Calculated properties

Q: What does GGA-PBEsol give for Cd₄PbS₃Se₂ (space group C2/m)?
A: The formation energy is -0.5 eV/atom.

Task: estimate the r2SCAN+rVV10 result for Re2MoTe6 (space group C2/m) (at 2 GPa).
Answer: calculated band gap 0.0 eV

Task: estimate the r2SCAN+D3(BJ) result for C2H6Zn (space group P21/c) (at 3 GPa) (remark: doubtful).
Answer: hole mass (harmonic mean over directions) 1.669 m_e

Task: estimate the r²SCAN result for TaPd6Bi (space group P4/mmm).
Answer: formation energy -0.3 eV/atom

Task: estimate the HSE06+D3(BJ) result for SnVSe₃Te (space group Pm).
Answer: net magnetic moment 0.2 μB/atom

Q: What does LDA give for Rh₂YP₂ (space group P4/nmm)?
A: The volume is 15 Å³/atom.

Q: What does LAK give for InNi₄Ce₂Si₃ (space group P4̄m2)?
A: The density of states within about 0.2 eV of the Fermi level is 0.885 states/eV per atom.

Task: estimate the BEEF-vdW result for ZnIr₂YLa (space group Pmmn) (6 GPa).
Answer: density of states within about 0.4 eV of the Fermi level 0.576 states/eV per atom

Q: What does SOGGA11 give for Ta₅CN₄ (space group R3̄m)?
A: The calculated band gap is 0.0 eV.

Q: What does mBJ give for LaCrO3 (space group R-3c) (+3% biaxial strain in the (10-10) plane) (remark: doubtful)?
A: The hole mass (harmonic mean over directions) is 4.767 m_e.

Q: What does DD-RSH-CAM give for CsICl₆ (space group R3̄) (-4.5% (0001) biaxial strain)?
A: The onset of strong absorption (10 per μm) is 4.391 eV, the reflectance at 589 nm is 13.16 %, the refractive index at 589 nm is 2.138, the extinction coefficient at 589 nm is 0.000, the refractive index at 193 nm is 2.825 and the extinction coefficient at 193 nm is 0.931.

Task: estimate the r²SCAN result for MgB₂GeO₆ (space group R3̄) (8 GPa).
Answer: onset of strong absorption (10 per μm) 6.840 eV, reflectance at 589 nm 7.830 %, refractive index at 589 nm 1.777, extinction coefficient at 589 nm 0.000, refractive index at 193 nm 2.058 and extinction coefficient at 193 nm 0.076

Task: estimate the PBEsol+U result for ZnCaO₂ (space group Pmmn).
Answer: calculated band gap 2.7 eV

Q: What does PET-MAD-S 1.6 (machine-learned potential) give for RhIr₃LaCa (space group R3̄m)?
A: The volume is 18 Å³/atom.

Q: What does HISS give for ordered AlP₀.₆₂₅As₀.₃₇₅ (space group Amm2) (Amm2 configuration, 38% heteroatomic pairs)?
A: The calculated smallest direct gap is 2.466 eV.

Q: What does HSE give for AlSiO3 (space group P-31m) (+2% uniaxial strain along [1-100]) (remark: doubtful)?
A: The mean electron effective mass is 1.10 m_e.